Calculations on Mg/Si co-substituted wurtzite GaN with cation-site fractions of 16.7% Mg and 16.7% Si ((0001) growth plane, +2% biaxial strain, disorder represented by a single quasi-random Ga32Mg8Si8N48 supercell) with r²SCAN+rVV10 (remark: not checked against measurements) yield an electromechanical coupling kt² of 4.7 %. With DD-PBE0 on HSE06 geometries, we obtain for a Mg vacancy defect in periclase (MgO) (charge +2, spin 2, about D4h symmetry, nucleus: Mg with 6 O at 2.06 to 2.13 Å, 2.13 Å from the atom with the most spin, mean of 4 alike) (remark: HSE06, which gave the structure, may spread the hole too far) a quadrupole coupling eQVzz/h of ²⁵Mg of -3.52 MHz and a net spin on the atom (in its Voronoi cell) of -0.009 electrons. With HSE06, we obtain for a C interstitial in 4H-CSi in P6_3mc (4H polytype, charge +1, spin 1/2, about C1 symmetry, nucleus: C with 4 Si at 1.84 to 1.90 Å, 3.68 Å from the atom with the most spin, mean of 2 alike) a principal ¹³C hyperfine value (smallest in size) of 14.6 MHz, a principal ¹³C hyperfine value (middle in size) of 14.7 MHz, a principal ¹³C hyperfine value (largest in size) of 24.9 MHz and a core-polarization part of the isotropic ¹³C hyperfine coupling of -3.18 MHz. Calculations on silicon vacancies in β-N4Si3 in P6_3/m (charge state -4, free-carrier scattering neglected, directionally averaged) with r²SCAN + T-matrix and Boltzmann transport (remark: this method missed its lab check on dopants that give free carriers; the defect's scattering is probably a little low; this method makes the pure crystal's conductivity far too high; a lower structure may have been missed; this charge state may not be the stable one) yield a lattice thermal conductivity at 300 K (1e17 defects/cm³) of 204 W/(m K), a lattice thermal conductivity at 300 K (1e18 defects/cm³) of 199 W/(m K), a lattice thermal conductivity at 300 K (1e19 defects/cm³) of 164 W/(m K), a lattice thermal conductivity at 300 K (1e20 defects/cm³) of 84.0 W/(m K) and a lattice thermal conductivity at 300 K (1e21 defects/cm³) of 31.6 W/(m K).